[r²SCAN+rVV10] S (R-3m): density of states within about 0.2 eV of the Fermi energy = 0.424 states/eV per atom, average Fermi velocity = 15.49 10⁵ m/s, structural energy difference relative to the Pm-3m form = -2.68 meV atom⁻¹
[DFT-LDA] AgCu2Ge (F-43m), under 6 GPa: density of states within about 0.2 eV of the Fermi energy = 0.214 states/eV per atom, average Fermi velocity = 10.67 10⁵ m/s
[GGA-PBEsol] PtAgRu3 (R3m): density of states within about 0.2 eV of the Fermi energy = 1.120 states/eV per atom
[r²SCAN+D3(BJ)] ZnGeN2 (P-6m2): density of states within about 0.2 eV of the Fermi energy = 0.326 states/eV per atom, average Fermi velocity = 3.322 10⁵ m/s
[GGA-PBE] TiVO4 (I-4m2), relaxed from F222: density of states within about 0.2 eV of the Fermi energy = 0.547 states/eV per atom, spin polarization near E_F = 95.24 %, largest atomic spin magnetic moment = 0.786 μB, structural energy difference relative to the I-4m2 form = 0.00 meV atom⁻¹
[GGA-PBE] PtNiSi2 (Pmn21), +0.8% (100) biaxial strain: density of states within about 0.2 eV of the Fermi energy = 0.313 states/eV per atom, E_strain = 1.119 meV atom⁻¹, mean in-plane stress σ_∥ (positive = tensile) = 1.546 GPa
[DFT-LDA] NbMoS4, freestanding sheet, +1% in-plane uniaxial strain perpendicular to the shortest lattice vector: density of states within about 0.2 eV of the Fermi energy = 0.487 states/eV per atom
[GGA-PBE] FeCoB2 (I-4m2), -2.25% (001) biaxial strain: density of states within about 0.2 eV of the Fermi energy = 0.531 states/eV per atom, spin polarization near E_F = -43.86 %, largest atomic spin magnetic moment = 1.524 μB, E_strain = 13.25 meV atom⁻¹, mean in-plane stress σ_∥ (positive = tensile) = -11.87 GPa